Simulation summary

formula	space group	system	functional	remark	result
Si3Ge2Sn	Imm2	+2.4% (001) biaxial strain	GFN1-xTB (tight binding)	-	energy relative to the unstrained cell 8.403 meV/atom; mean in-plane stress, positive in tension 2.252 GPa
ErZnPb	F-43m	+3% (001) biaxial strain, out-of-plane dimension fixed	SevenNet-l3i5 (machine-learned potential)	not the ground state	energy relative to the unstrained cell 18.43 meV/atom; mean in-plane stress, positive in tension 3.675 GPa
HfTiNbN3	P-3m1	-1.5% uniaxial strain along [0001]	PET-OMat-S (machine-learned potential)	-	energy relative to the unstrained cell 1.877 meV/atom; uniaxial stress, positive in tension -3.788 GPa
Co2ZrSi2	I4/mmm	+3% uniaxial deformation along [001]	PET-OMAD-S (machine-learned potential)	-	energy relative to the unstrained cell 8.897 meV/atom; uniaxial stress, positive in tension 7.075 GPa
rock-salt CsF	Fm-3m	+3% biaxial strain in the (001) plane, other dimensions held	PBE	-	energy relative to the unstrained cell 5.869 meV/atom; mean in-plane stress, positive in tension 1.221 GPa
GaAl2N3	P3m1	+3% biaxial strain in the (0001) plane, other dimensions held	PBE	-	energy relative to the unstrained cell 27.59 meV/atom; mean in-plane stress, positive in tension 12.68 GPa
ordered In0.5Ga0.5P	P3m1	-4.5% (0001) biaxial strain, out-of-plane dimension fixed	MACE-MPA-0+D3(BJ) (machine-learned potential)	-	energy relative to the unstrained cell 55.76 meV/atom; mean in-plane stress, positive in tension -9.312 GPa
FeNi3B4	Pm	+1.8% shear strain between [010] and [001]	PBE	doubtful: it includes the strain energy of another functional's geometry	energy relative to the unstrained cell 1.358 meV/atom
Li2TaNbO6	R-3	-3% (11-20) biaxial strain	PBE	-	energy relative to the unstrained cell 21.62 meV/atom; mean in-plane stress, positive in tension -10.67 GPa
SbNbO4	Pna21	-1% (001) biaxial strain	MACE-MPA-0 (machine-learned potential)	-	energy relative to the unstrained cell 1.192 meV/atom; mean in-plane stress, positive in tension -1.333 GPa
ordered Ge1.5Si1.5N4	Pm	-0.75% (001) biaxial strain	MACE-MPA-0 (machine-learned potential)	-	energy relative to the unstrained cell 1.543 meV/atom; mean in-plane stress, positive in tension -2.853 GPa
Cu4OS	P-43m	-1% uniaxial deformation along [111]	PBE+D3(BJ)	-	energy relative to the unstrained cell -0.007 meV/atom; uniaxial stress, positive in tension 0.032 GPa
TlLuS2	R-3m	+1% uniaxial deformation along [0001]	PBEsol	-	energy relative to the unstrained cell 0.530 meV/atom; uniaxial stress, positive in tension 0.807 GPa
ordered In0.5Ga1.5O3	R3	+1% (0001) biaxial strain	PET-OMAD-S (machine-learned potential)	-	energy relative to the unstrained cell 2.636 meV/atom; mean in-plane stress, positive in tension 3.980 GPa
ordered Ge0.5Si0.5O2	Cc	+1.6% (001) biaxial strain, out-of-plane dimension fixed	MACE-MPA-0 (machine-learned potential)	-	energy relative to the unstrained cell 2.023 meV/atom; mean in-plane stress, positive in tension 1.210 GPa
WMoSe4	P-6m2	+2.4% shear strain between [1-100] and [11-20]	SevenNet-l3i5+D3(BJ) (machine-learned potential)	-	energy relative to the unstrained cell 1.409 meV/atom; shear stress 0.940 GPa
delafossite CuRhO2	R-3m	-0.8% uniaxial strain along [1-100]	r2SCAN	-	energy relative to the unstrained cell 0.422 meV/atom; uniaxial stress, positive in tension -1.275 GPa
Sn3Se4S2	-	sheet, +2% uniaxial strain in its plane, at right angles to a shortest lattice vector	PET-OMat-S (machine-learned potential)	-	energy relative to the unstrained cell 2.790 meV/atom; uniaxial stress, positive in tension 1.015 N/m
HfSSe	-	sheet, +2.4% biaxial strain in its plane	MACE-MPA-0 (machine-learned potential)	-	energy relative to the unstrained cell 11.15 meV/atom; mean in-plane stress, positive in tension 1.779 N/m
zinc-blende ZnO	-	-1.5% (111) biaxial strain	PET-OMat-S (machine-learned potential)	-	energy relative to the unstrained cell 3.978 meV/atom; mean in-plane stress, positive in tension -3.479 GPa
h-boron nitride	P63/mmc	+1.6% [11-20] uniaxial strain, lateral dimensions fixed	LDA	-	energy relative to the unstrained cell 6.272 meV/atom; uniaxial stress, positive in tension 14.53 GPa
ordered In1.5Ga0.5O3	R3	+2.4% (0001) biaxial strain, out-of-plane dimension fixed	PET-OMAD-S (machine-learned potential)	-	energy relative to the unstrained cell 17.98 meV/atom; mean in-plane stress, positive in tension 9.514 GPa
MoSTe	R3m	+2.4% (0001) biaxial strain	PBE+D3(BJ)	-	energy relative to the unstrained cell 14.14 meV/atom; mean in-plane stress, positive in tension 4.648 GPa
ordered Hf0.25Zr0.75O2	Pmm2	-2.4% [010] uniaxial strain, lateral dimensions fixed	PBEsol	-	energy relative to the unstrained cell 8.350 meV/atom; uniaxial stress, positive in tension -9.769 GPa
Fe2Co3PtNi6	Pm	+2% biaxial strain in the (010) plane, other dimensions held	PBEsol	doubtful	energy relative to the unstrained cell 12.43 meV/atom
laurionite (HPbOCl)	-	under +4.5% shear between [001] and [010]	LDA	-	energy relative to the unstrained cell 0.775 meV/atom; shear stress 0.355 GPa
WC-type molybdenum phosphide	-	-0.8% uniaxial deformation along [0001]	SevenNet-0 (machine-learned potential)	-	energy relative to the unstrained cell 0.648 meV/atom; uniaxial stress, positive in tension -1.774 GPa
CdZnTe2	P3m1	-2.4% biaxial strain in the (0001) plane, other dimensions held	bond-order (force field)	-	energy relative to the unstrained cell 9.875 meV/atom; mean in-plane stress, positive in tension -2.363 GPa
AuAgGa4	Pmn21	-0.8% biaxial strain in the (010) plane	PET-OMAD-S (machine-learned potential)	doubtful: it relaxed to a cell whose proportions differ from the given one's by over 8%	energy relative to the unstrained cell 0.528 meV/atom; mean in-plane stress, positive in tension -0.574 GPa
AlCu	P4/mmm	+2.25% (001) biaxial strain, out-of-plane dimension fixed	MACE-MPA-0 (machine-learned potential)	-	energy relative to the unstrained cell 10.06 meV/atom; mean in-plane stress, positive in tension 5.004 GPa
In2GaPSb2	Imm2	under +1.8% shear between [100] and [001]	PBE	-	energy relative to the unstrained cell 0.987 meV/atom; shear stress 0.572 GPa
alumotantite (aluminum tantalate)	-	-2% uniaxial deformation along [010]	PET-OMat-S (machine-learned potential)	-	energy relative to the unstrained cell 4.145 meV/atom; uniaxial stress, positive in tension -6.535 GPa